First-principles data

1. CrTa4Se4 (Pbam, No. 55): DFT-HSE06 computed band gap E_g 0.00 eV
2. Sc3Ag4 (I4/mmm, No. 139): DFT-r2SCAN computed band gap E_g 0.00 eV